BP (F-43m) with Sn on 3.12% of the B sites (1.3×10²¹ cm⁻³), periodic array of neutral dopants, at the undoped r2SCAN lattice, no spin-orbit coupling by TASK on r2SCAN geometries (remark: not checked against measurements) => ΔE_V on doping (host-core aligned) 0.035 eV, retained spectral weight at the valence band maximum (VBM) 94 %, tin character of the valence band edge 3.3 %, CBM shift upon doping, with host-core alignment -0.127 eV, fraction of spectral weight preserved at the conduction band edge 94 %, Sn contribution to the conduction band minimum 4.8 %
transition state for protolytic elimination of HI from MoI4 + CH3CH(CH3)OH to form Mo(CH3CH(CH3)O)I3 in the gas phase, triplet pathway by ωB97X-D3(BJ) => imaginary frequency magnitude 778 cm^-1, Hirshfeld group charge Q of the atoms originating from the first reactant -0.04 e, net unpaired spin population on the atoms from the first reactant 1.94
Re_i (intralayer) in free-standing monolayer 2H-MoS2 by r2SCAN+rVV10 (remark: the same atoms are lower as another defect; not checked against measurements) => ΔH_f for q = 0 with hcp Re as the reservoir 5.25 eV
the aqueous cleavage of the Si-N bond of Si(NH2)2(OH)-N(SiH3)2 (a cluster model of silicon nitride) by H2PO4⁻, 3 further explicit waters, etchant at 1 mol/L, associative path by ωB97M-V/SMD//B3LYP-D4 (remark: this method missed its lab check; ωB97M-V's Si-N barriers are far below those from measured etch rates) => ΔG‡(25 °C, largest rise from reactants or any earlier minimum) 34.4 kJ/mol, log10(k_Eyring/s⁻¹) per bond at 25 °C with 1 mol/L etchant 6.8, log k_2 (Eyring, per bond, k_2 in M⁻¹ s⁻¹, 25 °C, infinite dilution) 6.8
low quartz (SiO2), S_O–S_O center, ground-state structure at each charge state q by HSE06 (remark: not checked against measurements) => relaxation volume for q = +1, E_F at the VBM 26.5 Å³, trace of the relaxation volume tensor for q = +1, E_F at the CBM 43.3 Å³
gas-phase dissociative electron attachment e⁻ + Mn(MeCp)(CO) → Mn(CO)⁻ + MeCp by CCSD(T)//ωB97X-D3(BJ) (remark: not checked against measurements; spin-contaminated) => thermodynamic threshold energy at 0 K 2.79 eV
dimerized Si(100) (2×1) precovered with one H per dimer atom and loaded with an additional 1.7 HF per nm², recoil ejection of H from the surface, T = 0 K, cell area A = 1.18 nm², outward recoil ⊥ surface, outermost H bound to 1 surface Si by r2SCAN (remark: this method missed its lab check on differences between elements' cohesive energies) => energy cost of removing a neutral hydrogen atom with all atomic positions fixed 3.51 eV
gas-phase dissociative ionization e⁻ + Ni(OH)(dmamp) → Ni(dmamp) + OH⁺ + 2 e⁻, dmamp: 1-dimethylamino-2-methyl-2-propoxo by ωB97M-V//ωB97X-D3(BJ) (remark: not checked against measurements) => thermodynamic threshold energy at 0 K 17.12 eV
interstitial Ti in organosilicate glass (SiCOH) with a CH3/Si ratio of 2/3, E_F = E_g/2 above the VBM by r2SCAN (remark: not checked against measurements; the glass is a bond-switching model; a higher charge may be more stable) => ground-state charge state 1 e
bare MgO(100), band of the rock of CH3 bonded to Si (mixed with the antisymmetric Si-C stretch of CH3 bonded to Si; the 2nd highest in wavenumber of 3 such; one mode per cell) at the reacting site after the step SiMe3(NMe2) → SiMe3* + NMe2*, 1.4 nm² cell by HSE06-D3(BJ) (remark: such values missed their lab check in r2SCAN+rVV10; the product may have lower forms) => harmonic vibrational wavenumber ν̃ 796 cm^-1
the reaction Al(iPr-amd)(C2H5)2* → Al(iPr-amd)(C2H5)* + C2H5* on Al/Cu-terminated η2-CuAl(001) (axes b < c < a), iPr-amd: N,N'-diisopropylacetamidinate by r2SCAN+rVV10//rev-vdW-DF2 (remark: this method puts whole depositions too far uphill) => reaction energy E_rxn, non-interacting separate adsorbates -1.27 eV
interstitial H close to the interfaces between SiO2 and both polar basal faces of 4H-SiC (model 3), depth 2.4 Å in the amorphous SiO2 from interface 2 with the C-face (000-1) 4H-SiC, bonds to 1 O when charged +1, to 1 O when charged -1 by HISS (remark: one site in one model; includes a wider rearrangement of the stack; its rebonding leaves an atom further out short of a bond; involves a charge that breaks a bond of the interface's own; the H stays a proton, with its electrons on the stack's own atoms; its depth differs with its charge; the same calculation in HSE06 missed its lab check) => effective electron correlation energy, U_eff, of the defect in charge state 0 1.02 eV
amorphous SiC:H with a hydrogen content of 42 at.% (simulation cell Si40C44H60), reaction Si-C + HCl → Si-Cl + H-C of one molecule with one Si-C bond, lowest of all such bonds tested by rev-vdW-DF2 on r2SCAN+rVV10 geometries (remark: the same calculation in r2SCAN+rVV10 missed its lab check on reaction energies; the glass is a bond-switching model) => overall reaction energy from the free gas molecule and guest-free glass to the product (negative if downhill) -1.54 eV
wurtzite AlN (P63mc, #186), Sc_Al–N_i center, charge +1, spin 1, about Cs symmetry, nucleus: N with 1 N at 1.26 Å, 1 Al at 1.83 Å and 1 Sc at 2.14 Å, part of the defect and with the most spin by r2SCAN on HSE06 geometries => C_Q(¹⁴N) -0.98 MHz, ∫(ρ↑ − ρ↓) dV over the atom's Voronoi cell 0.896 electrons
amorphous 2:3:1 indium-gallium-zinc oxide, O atom (bonded to 1 In and 2 Ga; 3.07 Å from the defect) at an O vacancy (charge +2; the missing O was bonded to 3 In; nearest metals In at 2.2 Å, In at 2.4 Å, In at 2.7 Å, Ga at 2.8 Å and Zn at 3.3 Å) by HSE06 on r2SCAN geometries (remark: such values missed their lab check; a learned potential made the glass) => C_Q (e²qQ/h) of ¹⁷O 6.42 MHz
saddle point for the gas-phase SiCl3F + HCl → SiCl4 + HF protonolysis reaction, singlet reaction channel by ωB97X-D3(BJ) => distance between the Si and F atoms of the bond being broken 1.81 Å, Si–F Mayer BO (bond being broken) 0.73, distance between the H and Cl atoms of the bond being broken 1.45 Å, H–Cl Mayer BO (bond being broken) 0.61, forming Si–Cl bond length 2.36 Å, Si–Cl Mayer bond order (forming bond) 0.68
RhCp(CO)2 adsorbed on Rh(211) precovered with 7.9 NH per nm², 1.78 nm² surface supercell by rev-vdW-DF2 (remark: an adsorbate's ring lies on the surface, and has nearly left its metal) => C–O bond distance in the adsorbate 1.19 Å
A-La2O3, N_O–N_O center, charge +1, spin 1/2, on the O site with 6 La at a mean 2.73 Å and the O site with 4 La at a mean 2.39 Å, about Cs symmetry, nucleus: N with 1 N at 1.36 Å and 6 La at 2.65 to 2.94 Å, part of the defect and with the most spin by r2SCAN on HSE06 geometries (remark: this charge is never the stable one; in a test radical the isotropic part was over 25% off the all-electron value) => isotropic ¹⁴N hfcc 26.1 MHz, dipolar hyperfine coupling T of ¹⁴N (A∥ = A_iso + 2T) 22.0 MHz
amorphous InGaO_x (In/Ga = 1/1), In atom (bonded to 5 O; 3.86 Å from the defect) at an O vacancy with one H 2.4 Å away (charge -1; as H on metal; the missing O was bonded to 1 In and 2 Ga; the metals nearest to the vacant site are Ga at 1.3 Å, In at 1.9 Å, Ga at 2.2 Å, Ga at 3.6 Å and In at 3.6 Å) by HSE06 on r2SCAN geometries (remark: such values missed their lab check, which had only other elements; a learned potential made the glass; metals trap two of the electrons, and in HSE06 such forms are almost never as stable as charge +1) => ¹¹⁵In NQCC (C_Q) 233 MHz
gas-phase reaction Hf(CH3O)3Cp + SiH(OSiH3)3 → HfH(CH3O)3 + Si(OSiH3)3(cyclo[CHCHCHCHCH]), second reactant: a molecular model of a hydride; surface modeled: silica by ωB97X-D3(BJ) => change in entropy from reactants to products at 298 K and 1 bar 7.8 J/(mol K), reaction zero-point energy change ΔE_ZPE -6.4 kJ/mol
bilayer of GaSe-type Ga2SeTe (Se-Ga-Ga-Te from the bottom) on SnSe2 in AbC AbbA stacking, bottom-up stacking notation, uppercase anions, strained into a commensurate 1×1 cell by rev-vdW-DF2 (remark: not checked against measurements; rough, as the gap is nearly or fully closed; sensitive to the choice of valence shells) => distance from the top atomic plane of the lower layer to the bottom atomic plane of the upper layer 2.991 Å
amorphous 1:4:1 indium-gallium-zinc oxide, O atom (bonded to 3 Ga; 2.64 Å from the defect) at interstitial H (charge -1; as H on metal; nearest metals Ga at 1.8 Å, In at 1.9 Å, Ga at 2.2 Å, Ga at 3.2 Å and Ga at 3.3 Å) by r2SCAN (remark: such values missed their lab check; a learned potential made the glass; usually not the lowest form at this charge; includes a lasting rearrangement of the glass) => C_Q (e²qQ/h) of ¹⁷O 6.02 MHz, EFG asymmetry parameter η 0.34
2H-WS2 (P63/mmc, #194), v_S–H_i center, 2H polytype, at the measured lattice, charge -1, C3v symmetry, local vibrational mode: the highest of 2 by r2SCAN (remark: the ground state's spin is unsure) => Δω_harm (H→D at the defect) -345.5 cm^-1, harmonic isotopic frequency ratio ω_H/ω_D (D substituted for the H atom of the defect) 1.410
reaction RhCl(CO)2* + Al* → Rh(CO)2* + AlCl* on Al/Rh-terminated RhAl(110) precovered with 15.8 Al per nm², 1.01 nm² surface supercell by r2SCAN+rVV10//rev-vdW-DF2 (remark: the same calculation in rev-vdW-DF2 missed its lab check on clean surfaces' barriers; the surface itself rearranges; a bond is so stretched that an adsorbate may be little more than its pieces; an adsorbed state may be short-lived; it may split as it lands; no saddle, as the path falls straight to the products; the top lies below the separated reactants or products) => forward barrier on the proposed reaction coordinate, measured from the reactants adsorbed apart from each other -0.54 eV